{"formula": "La2NiO4", "sg": "P42/ncm", "xc": "r2SCAN+U", "shear elastic modulus [GPa]": 54, "Young's modulus E [GPa]": 143}
{"formula": "α-Mg2C3", "xc": "the study of doping limits (r2SCAN, against HSE06's band edges)", "CBM energy minus n-type Fermi-level pinning energy [eV]": -0.35, "E_pin(p-type) − E_VBM [eV]": 0.44, "larger of the n-type and p-type doping limits [eV]": 0.44}
{"formula": "Ti3SiC", "sg": "Pm-3m", "xc": "DFT (r2SCAN)", "compression modulus [GPa]": 171}
{"formula": "ordered Y2Te2.5S0.5", "sg": "C2/m", "case": "(001) surface plane", "xc": "r2SCAN+rVV10", "surface energy γ [J/m^2]": 0.5}
{"formula": "Pt4Ag5", "sg": "I4/mmm", "xc": "DFT (r2SCAN)", "formation enthalpy [eV per atom]": 0.0}
{"formula": "Ba3Sc4O9", "sg": "R-3m", "xc": "DFT (r2SCAN)", "magnetization M [Bohr magnetons per atom]": 0.0}
{"formula": "SrNdCrO4", "sg": "I4mm", "case": "(110) surface", "xc": "DFT (r2SCAN)", "surface energy γ [J/m^2]": 1.4}
{"formula": "Ti3Mn2Rh", "sg": "P4/mmm", "case": "(203) surface plane", "xc": "DFT (r2SCAN)", "surface energy γ [J/m^2]": 2.2}
{"formula": "Zn2Si2SbP3", "sg": "C2", "case": "(210) surface plane", "xc": "DFT (r2SCAN)", "surface energy γ [J/m^2]": 0.8}
{"formula": "CaCu4P2", "sg": "P42/mnm", "case": "(110) surface plane", "xc": "DFT (r2SCAN)", "surface energy γ [J/m^2]": 1.1}
{"formula": "scheelite-type BaWO4", "case": "(001) surface plane", "xc": "DD-RSH-CAM, as a correction to r2SCAN+rVV10", "ionization energy (IE) calculated with the DD-RSH-CAM hybrid functional [eV]": 9.36, "EA (DD-RSH-CAM) [eV]": 1.16}
{"formula": "MnV2O5", "sg": "Cmcm", "xc": "r2SCANh", "formation enthalpy [eV per atom]": -2.6}
{"formula": "La2Cu2Sn", "sg": "Cmmm", "xc": "DFT (r2SCAN)", "formation enthalpy [eV per atom]": -0.5}
{"formula": "CuGe2P3", "sg": "Cc", "observed": "CuGe2P3 (E1, F-43m): optical gap 0.9 eV (powder, 300 K, diffuse reflection); CuGe2P3 (phase not stated): band gap 0.9 eV (298 K)", "xc": "hybrid DFT (HSE06)", "theoretical direct band gap [eV]": 1.13, "theoretical Eg^SOC [eV]": 0.65}
{"formula": "CeMn2Ge4O12", "sg": "P4/nbm", "case": "interstitial Cl", "xc": "r2SCAN+U", "binding energy of a single interstitial Cl atom [eV]": -1.80, "partial atomic volume of a single added Cl atom [Å3]": 4.0, "difference in total cell magnetic moment (with minus without one interstitial Cl atom) [μB]": 1}
{"formula": "zeta-Mn2N", "case": "As in dilute solid solution", "xc": "DFT (r2SCAN)", "solution energy of As on the N site [eV]": 1.17, "ΔH_sol(As on N site) at saturation [eV]": 2.19, "relaxation volume of As on the N site [Å3]": 20.0}
{"formula": "pyrite-type RuS2", "observed": "band gap 1.38 eV", "xc": "HSE06+D3", "theoretical VBM–CBM gap [eV]": 1.9}
{"formula": "Ga8Al8As8P7N", "sg": "P1", "xc": "r2SCANh", "theoretical VBM–CBM gap [eV]": 1.6}
{"formula": "Li6Nb2O7", "sg": "C2/c", "xc": "hybrid DFT (HSE06)", "average volume per atom [Å^3/atom]": 10}
{"formula": "SrLuCuS3", "sg": "Cmcm", "xc": "hybrid DFT (HSE06)", "theoretical VBM–CBM gap [eV]": 2.2}
{"formula": "olivine-type Ca2GeS4", "case": "(010) surface plane", "xc": "DFT (r2SCAN)", "surface energy γ [J/m^2]": 0.7}
{"formula": "YTi4Co5", "sg": "P4/mmm", "case": "(001) surface plane", "xc": "RPBE", "Ead of O using RPBE [eV]": -2.26, "Ead of C using RPBE [eV]": 2.02, "ΔE_C* − ΔE_O* (RPBE) [eV]": 4.273}
{"formula": "Zn15PbSi16As16P16", "sg": "C2", "xc": "r2SCANh", "theoretical VBM–CBM gap [eV]": 1.0}
{"formula": "Hf3NiN", "sg": "Cmcm", "xc": "DFT (r2SCAN)", "shear elastic modulus [GPa]": 101, "Young's modulus E [GPa]": 257}